{"formula": "hexagonal sodium antimonide", "sg": "P6_3/mmc", "xc": "GW (G₀W₀@PBE)", "theoretical VBM–CBM gap [eV]": 1.05, "expt.": "band gap 1.1 eV (α)"}
{"formula": "InRu2Y3", "sg": "P4/mmm", "xc": "HSE", "formation energy from the elements [eV per atom]": -0.55}
{"formula": "AlNi2Fe2", "sg": "R-3m", "xc": "PBEsol+SOC", "magnetic moment [μ_B/atom]": 1.15}
{"formula": "WMoPt4", "sg": "P4/mmm", "case": "+0.8% uniaxial strain along [001]", "xc": "SevenNet-l3i5 (machine-learned potential)", "atomic volume [Å³ per atom]": 15.7}
{"formula": "Pb6CdTe7", "sg": "I4/mmm", "xc": "GGA-PBEsol", "conduction-band effective mass [mₑ]": 0.14}
{"formula": "Li3PTeSe3", "sg": "Cm", "xc": "MACE-MPA-0 (machine-learned potential)", "bulk modulus B0 [GPa]": 22}
{"formula": "SrBaLi2Sb2", "sg": "P-4m2", "xc": "SCAN+rVV10", "directional harmonic mean hole mass ⟨1/mh*⟩⁻¹ [mₑ]": 1.076}
{"formula": "AlRbSe2", "sg": "R-3m", "xc": "PET-OMat-S (machine-learned potential)", "GH [GPa]": 22.53, "Young's modulus (Voigt–Reuss–Hill average) [GPa]": 57.06, "stiffness matrix element C11 [GPa]": 70.47, "stiffness matrix element C12 [GPa]": 29.98, "stiffness matrix element C13 [GPa]": 20.47, "stiffness matrix element C33 [GPa]": 83.76}
{"formula": "HfTi6SiC4", "sg": "P-6m2", "xc": "HSE12s", "atomic volume [Å³ per atom]": 12.6}
{"formula": "RbCsTe", "sg": "P4/nmm", "case": "+3% biaxial strain in the (001) plane, other dimensions held", "xc": "DD-RSH-CAM", "theoretical smallest direct gap [eV]": 3.645}
{"formula": "ZrAgGa2", "sg": "P4/mmm", "case": "-1.5% biaxial strain in the (001) plane", "xc": "GGA-PBEsol", "density of electronic states g(E) within roughly 0.2 eV on either side of the Fermi level [states/eV per atom]": 0.354, "average Fermi velocity [10⁵ m/s]": 6.308, "strain energy Es [meV atom⁻¹]": 4.857, "mean in-plane normal stress in the tension-positive convention [GPa]": -2.985}
{"formula": "CaRbCsCl4", "sg": "I4mm", "case": "+1.2% biaxial strain in the (001) plane", "xc": "PET-OMat-S (machine-learned potential)", "strain energy Es [meV atom⁻¹]": 1.189, "mean in-plane normal stress in the tension-positive convention [GPa]": 0.431}
{"formula": "InSr2NaI5Br", "sg": "P1", "xc": "GGA-PBEsol", "directional harmonic mean hole mass ⟨1/mh*⟩⁻¹ [mₑ]": 3.536, "GH [GPa]": 4.15, "Young's modulus (Voigt–Reuss–Hill average) [GPa]": 11.47, "highest zone-center phonon frequency of the computed cell [cm⁻¹]": 143.0, "mixing energy relative to NaSr2InBr6 and NaSr2InI6 in the R3 structure [meV atom⁻¹]": 0.863, "Voigt-Reuss-Hill Poisson ratio ν_VRH": 0.381}
{"formula": "InCu4Sc", "sg": "F-43m", "xc": "r²SCAN", "ρ [g/cc]": 7.938, "nearest-neighbor distance averaged over all atoms [Å]": 2.624, "lattice constant a [Å]": 7.023, "⟨d⟩ from the Sc site to its 16 NNs [Å]": 2.944}
{"formula": "Al2Ti", "sg": "Cmmm", "xc": "MACE-MPA-0 (machine-learned potential)", "remark": "without LO-TO splitting", "highest optical phonon frequency at Γ [cm⁻¹]": 340}
{"formula": "InAu2Y3", "sg": "P4/mmm", "xc": "r²SCAN", "lowest zone-centre optic mode frequency (negative when imaginary) [cm⁻¹]": 43.25}
{"formula": "Ga4PAs2Sb", "sg": "Pmm2", "xc": "r²SCAN", "GH [GPa]": 45.22, "Young's modulus (Voigt–Reuss–Hill average) [GPa]": 111.3, "Voigt-Reuss-Hill Poisson ratio ν_VRH": 0.231, "HV (empirical estimate) [GPa]": 6.829, "isotropic aggregate VP [km s⁻¹]": 5.016}
{"formula": "Nb3B4", "sg": "Immm", "xc": "MACE-MPA-0 (machine-learned potential)", "remark": "without LO-TO splitting", "highest optical phonon frequency at Γ [cm⁻¹]": 734}
{"formula": "SnAuPdSc", "sg": "F-43m", "xc": "r2SCAN+SOC", "density of electronic states g(E) within roughly 0.2 eV on either side of the Fermi level [states/eV per atom]": 0.379, "average Fermi velocity [10⁵ m/s]": 6.603}
{"formula": "Ag2LaLi", "sg": "R-3m", "xc": "TPSS", "formation energy from the elements [eV per atom]": -0.17}
{"formula": "AlInLaGe2", "sg": "P3m1", "case": "on the lattice of SrInAlGe2", "xc": "HSE", "theoretical VBM–CBM gap [eV]": 0.00}
{"formula": "AlZn3", "sg": "P-6m2", "xc": "GGA-PBEsol", "remark": "doubtful", "average Fermi velocity [10⁵ m/s]": 9.418}
{"formula": "Nb5Hf2", "sg": "R-3m", "xc": "GGA-PBEsol", "atomic volume [Å³ per atom]": 18.5}
{"formula": "Sb2SiO5", "sg": "Cmc2_1", "xc": "WC", "theoretical VBM–CBM gap [eV]": 2.61}
{"formula": "AlCu2Mg2", "sg": "Immm", "xc": "MACE-MPA-0 (machine-learned potential)", "atomic volume [Å³ per atom]": 16.8}
{"formula": "HfZrSiP", "sg": "R3m", "case": "on the lattice of HfZrAsP", "xc": "GGA-PBEsol", "density of electronic states g(E) within roughly 0.2 eV on either side of the Fermi level [states/eV per atom]": 0.703, "average Fermi velocity [10⁵ m/s]": 2.962, "unscreened plasma energy averaged over polarisation directions [eV]": 3.230, "ab-plane unscreened plasma frequency [eV]": 3.076, "c-axis Drude plasma frequency [eV]": 3.516, "direction-averaged ρλ [10⁻¹⁶ Ω m²]": 15.76}
{"formula": "RhV2C", "sg": "R3m", "xc": "r²SCAN", "density of electronic states g(E) within roughly 0.2 eV on either side of the Fermi level [states/eV per atom]": 0.675, "average Fermi velocity [10⁵ m/s]": 2.872, "unscreened plasma energy averaged over polarisation directions [eV]": 4.053, "ab-plane unscreened plasma frequency [eV]": 4.634, "c-axis Drude plasma frequency [eV]": 2.516, "direction-averaged ρλ [10⁻¹⁶ Ω m²]": 11.31}
{"formula": "Al7Hf", "sg": "Fm-3m", "xc": "HSE", "density of electronic states g(E) within roughly 0.2 eV on either side of the Fermi level [states/eV per atom]": 0.460}
{"formula": "Heusler GaMnCo2", "case": "-1% biaxial strain in the (111) plane", "xc": "HSE", "density of electronic states g(E) within roughly 0.2 eV on either side of the Fermi level [states/eV per atom]": 0.302, "DOS spin polarization near EF [%]": -18.48, "maximum atom-resolved spin moment [μB]": 3.962, "expt.": "unstrained GaMnCo2 (L21, Fm-3m): ordered moment 3 μB (for Mn)"}
{"formula": "Na4Br3F", "sg": "Pm-3m", "xc": "HSE06+BSE", "binding energy Eb of the lowest-energy direct exciton [eV]": 0.999, "energy of the lowest optically active exciton [eV]": 4.747, "refractive index n at 589 nm with electron-hole interaction": 1.786}
{"formula": "Sc2PBi", "sg": "P6_3/mmc", "case": "at 1 GPa", "xc": "HISS", "atomic volume [Å³ per atom]": 22.3}
{"formula": "AlZnCuCa", "sg": "R3m", "xc": "r²SCAN", "lattice constant a [Å]": 4.260, "lattice parameter c [Å]": 15.31, "ρ [g/cc]": 4.059, "nearest-neighbor distance averaged over all atoms [Å]": 2.600}